DFT results

* silicon disulfide (SiS2) (P2_1/c, monoclinic): r2SCAN+rVV10 electron band mass 0.56 m_0
* WMoN (I-4m2, tetragonal), neutral Mo monovacancy, cell size N_atoms = 30: r²SCAN electronic DOS in a window of about ±0.4 eV centered on the Fermi energy 0.474 states/eV per atom
* stishovite (silica), (110) surface plane, 9.0 Å thin film: GGA-PBE specific surface energy 1.2 J m-2 [measured: SiO2 (amorphous): mean surface energy = 0.26 J/m² (296 K, total surface energy, anhydrous, heat of solution)]
* Ti2SiGe3 (C2), (100) surface, 6.4 Å film: r²SCAN electronic DOS in a window of about ±0.2 eV centered on the Fermi energy 0.596 states/eV per atom
* MgRuN2 (R3m, rhombohedral): GGA-PBE (remark: doubtful) electronic DOS in a window of about ±0.2 eV centered on the Fermi energy 0.540 states/eV per atom
* WMo2C3 (11-20) surface (P-6m2, hexagonal), 4.3 Å thin film: GGA-PBE (remark: doubtful: it includes the strain energy of another functional's geometry) specific surface energy 3.6 J m-2
* ordered Cd0.25Zn0.75O (11-20) surface (P3m1, trigonal), 8.4 Å thin film: GGA-PBE electron affinity 4.9 eV
* rock-salt hafnium nitride, neutral Hf monovacancy, cell size N_atoms = 32: GGA-PBEsol mean radial shift ⟨Δr⟩ of the defect's first neighbours (negative if inward) 0.051 Å, greatest distance moved by any host atom 0.051 Å
* wurtzite magnesium telluride (10-10) surface (P6_3mc, hexagonal), 4.0 Å thin film: HSE06@PBE valence band maximum below the vacuum level 6.3 eV
* IrPt3 (110) surface (P4/mmm, tetragonal), 5.9 Å thin film: optB88-vdW electronic DOS in a window of about ±0.2 eV centered on the Fermi energy 1.598 states/eV per atom
* CuAlTe2 (R-3m), (11-20) surface, 7.9 Å film: GGA-PBEsol valence band maximum below the vacuum level 5.1 eV
* ordered In0.25Al0.75N (P3m1, trigonal), Si substitutional on Al (site 1 of 3), 8.33% Si-doped: SCAN (remark: doubtful) total spin moment m_s of the cell 0.125 μB, largest on-site spin moment 0.009 μB
* SnSi2Ge3 (Imm2, orthorhombic): SevenNet-0 (machine-learned potential) softest optical mode frequency at q = 0 (negative if unstable) 66.68 1/cm
* magnesium oxide (MgO) (R-3m, rhombohedral), neutral Mg monovacancy, biaxially strained by -2.4% in the (111) plane, cell of 32 atoms: GGA-PBE (remark: doubtful: the moment doesn't fit the electron count, so bands are partly filled on this k-mesh) total spin moment m_s of the cell 1.723 μB, largest on-site spin moment 0.142 μB
* naquite (iron monosilicide), (001) surface plane, 4.4 Å thin film: optB88-vdW magnetic moment per atom 0.8 μ_B/atom
* Rb3Ag2AuC6N6 (P-1, triclinic): GGA-PBE (remark: doubtful) m_h* (harmonic average over directions) 2.362 m_0